First-principles data

When V2BC [Amm2] is calculated with rVV10, the theoretical band gap E_g is 0.00 eV.
We ran r2SCAN meta-GGA on ZrSc2Pt3Pd3In3 [Imm2] and found that its avg. distance from Zr to its 8 NNs is 2.826 Å.
We ran MS0 on Y2ZnIn [P4/mmm, no. 123] and found that its volume is 24.4 Å3/atom.
When Hf2TiTe6 [P-3m1] (-1% biaxial strain in the (0001) plane) is calculated with r²SCAN-L, the mean density of states in a window of roughly ±0.2 eV centred on E_F is 0.319 states/eV per atom.
When LiKSO4 [I-4, no. 82] is calculated with DFT-LDA, the theoretical band gap E_g is 5.22 eV.
We ran PET-MAD-S 1.6 (machine-learned potential) on Sc3As2S [Immm, no. 71] (under biaxial strain of -2% in the (100) plane) and found that its volume is 19.1 Å3/atom.
When TiRu3C [Pm-3m, no. 221] is calculated with DFT (PBEsol), the wavenumber of the lowest-lying optical phonon at the Brillouin zone centre (negative if imaginary) is 121.2 cm⁻¹, the EPC constant λ is 0.220 and the electron mean free path at 300 K is 12.29 nm.
When LaFI2 [P6_3/mmc, no. 194] is calculated with DFT-LDA, the ΔE_f is -2.80 eV per atom.
When ScMgLa2 [Pmm2, no. 25] is calculated with DFT (PBEsol), the mean density of states in a window of roughly ±0.2 eV centred on E_F is 1.381 states/eV per atom, the average band velocity magnitude at E_F is 2.175 10⁵ m/s, the arithmetic mean of the Voigt and Reuss shear moduli is 18.85 GPa, the polycrystalline Young's modulus (Hill) is 47.88 GPa, the direction-averaged Drude plasma frequency is 3.545 eV and the direction-averaged resistivity scaling figure of merit (ρ_0λ) is 13.04 10⁻¹⁶ Ω m².
When Cu2Al2SeS3 [C2, no. 5] is calculated with SOGGA, the volume is 18.6 Å3/atom.
When Ge3C5 [P1] is calculated with r2SCAN meta-GGA, the arithmetic mean of the Voigt and Reuss shear moduli is 86.90 GPa, the polycrystalline Young's modulus (Hill) is 215.9 GPa, the Poisson's ratio (Hill) is 0.242, the polycrystalline longitudinal sound velocity is 7.194 km s⁻¹ and the polycrystalline transverse sound velocity is 4.195 km s⁻¹.
When Cs2Pb2O3 [R-3m, no. 166] is calculated with DFT (PBEsol), the m_e* is 0.31 m_0.
We ran r2SCAN meta-GGA on half-Heusler TiPtGe [F-43m] (-3% biaxial strain in the (110) plane) and found that its wavenumber of the lowest-lying optical phonon at the Brillouin zone centre (negative if imaginary) is 197.8 cm⁻¹, its ⟨ε_∞⟩ is 17.27 and its orientationally averaged refractive index in the long-wavelength limit is 4.155.
When Mg3SnO [Pm-3m, no. 221] is calculated with HSE06 hybrid DFT, the theoretical band gap E_g is 0.00 eV.
We ran DFT (PBEsol) on Nb6RhGa [Pm-3] and found that its wavenumber of the lowest-lying optical phonon at the Brillouin zone centre (negative if imaginary) is 100.5 cm⁻¹.
We ran MACE-MPA-0 (machine-learned potential) on Sr2HgO3 [R-3m] and found that its arithmetic mean of the Voigt and Reuss shear moduli is 23.05 GPa, its polycrystalline Young's modulus (Hill) is 61.91 GPa, its second-order elastic constant C11 is 95.47 GPa, its second-order elastic constant C12 is 39.75 GPa, its second-order elastic constant C13 is 40.61 GPa and its second-order elastic constant C33 is 181.4 GPa.
When rutile TiO2 is calculated with HSE06 hybrid DFT, the theoretical minimum direct band gap is 3.398 eV. When it is measured, the smallest direct gap is 3.2 eV (rutile).
We ran DFT-LDA on Cd2Fe3Si [R-3m, no. 166] and found that its net magnetic moment μ is 1.02 μB per atom.
When Ba2GeO4 [Ama2, no. 40] is calculated with PBE0, the theoretical band gap E_g is 5.99 eV.
We ran PET-MAD-S 1.6+D3(BJ) (machine-learned potential) on LiCd2InTe4 [I-42m, no. 121] and found that its arithmetic mean of the Voigt and Reuss shear moduli is 12.54 GPa, its polycrystalline Young's modulus (Hill) is 33.37 GPa, its second-order elastic constant C11 is 41.97 GPa, its second-order elastic constant C12 is 26.71 GPa, its second-order elastic constant C13 is 28.79 GPa and its second-order elastic constant C33 is 43.95 GPa.
We ran r2SCAN meta-GGA on CoCN2 [P6_3/mmc, no. 194] (remark: doubtful: the cells may be in different spin or electronic states, so their differences needn't come from the stated change) and found that its max. Γ phonon freq. (computed cell) is 1994 cm⁻¹.
We ran PET-OMat-S (machine-learned potential) on BaFeRhP2 [I-4m2, no. 119] and found that its ΔE_f is -0.90 eV per atom.
When PdCuAl2 [Fm-3m, no. 225] is calculated with rSCAN, the ΔE_f is -0.55 eV per atom.
When InGaAlP3 [P6_3mc, no. 186] is calculated with DFT (PBEsol) (remark: doubtful), the ⟨ε_∞⟩ is 9.868 and the orientationally averaged refractive index in the long-wavelength limit is 3.141.
When In2GaAl3Sb6 [C222, no. 21] is calculated with GW (G0W0@r²SCAN), the theoretical band gap E_g is 1.23 eV.
We ran HSE06 hybrid DFT on Cu4TaNb3O12 [C2, no. 5] and found that its volume is 14.1 Å3/atom.
We ran r2SCAN meta-GGA on Ba3SrHf2Se6S2 [C2, no. 5] and found that its ⟨ε_∞⟩ is 4.803 and its orientationally averaged refractive index in the long-wavelength limit is 2.192.
We ran r²SCAN+D3(BJ) on MgCdZnTe3 [Cm, no. 8] and found that its volume is 31.8 Å3/atom.
When Zr2BiSb [R3m, no. 160] (uniaxially strained by -1.5% along [0001]) is calculated with HSE06 hybrid DFT, the mean density of states in a window of roughly ±0.2 eV centred on E_F is 0.185 states/eV per atom, the average band velocity magnitude at E_F is 3.217 10⁵ m/s, the E_strain is 1.382 meV/atom and the uniaxial stress σ (positive in tension) is -1.144 GPa.
When BaCaSnF8 [Cm, no. 8] is calculated with MS1, the mixing enthalpy with respect to C2/m Ca2SnF8 and C2/m Ba2SnF8 is 18.71 meV/atom.
When AgAlTeSe [Pm, no. 6] is calculated with DFT (PBEsol), the bulk modulus B is 46 GPa.
When AlB2N3 [Cmc21] (at 4 GPa) is calculated with r2SCAN meta-GGA, the volume is 7.1 Å3/atom.